Compound  Space group  System  Functional  Remark  Result
Au2CuTe4  C2/m, no. 12  -  LDA  -  density of electronic states g(E) within roughly 0.2 eV on either side of the Fermi level 0.463 states/eV per atom
GaRhLa  P4/nmm, no. 129  (100) facet, 8.6 Å thick layer  PBEsol  -  density of electronic states g(E) within roughly 0.2 eV on either side of the Fermi level 0.729 states/eV per atom
AlAu3Mn2  P4mm, no. 99  (110) facet, 9.5 Å thick layer  optB88-vdW  -  density of electronic states g(E) within roughly 0.2 eV on either side of the Fermi level 0.439 states/eV per atom; spin polarization near the Fermi level -30.06 %; maximum site-projected spin moment 4.192 μB
GaRhSb  F-43m, no. 216  (110) facet, 4.3 Å thick layer  PBEsol  -  density of electronic states g(E) within roughly 0.2 eV on either side of the Fermi level 0.692 states/eV per atom
AgRh2Sc3  P4/mmm, no. 123  -  HSE06  doubtful  density of electronic states g(E) within roughly 0.2 eV on either side of the Fermi level 0.444 states/eV per atom
CaAu2In  P63/mmc  (10-10) surface, 4.1 Å film  PBEsol  -  density of electronic states g(E) within roughly 0.2 eV on either side of the Fermi level 0.370 states/eV per atom
Ti6CSb2  Fm-3m, no. 225  (101) facet, 19.1 Å thick layer  PBEsol  -  density of electronic states g(E) within roughly 0.2 eV on either side of the Fermi level 1.058 states/eV per atom
hexagonal NbSi2  -  (0001) facet, 11.0 Å thick layer  LDA  -  density of electronic states g(E) within roughly 0.2 eV on either side of the Fermi level 0.775 states/eV per atom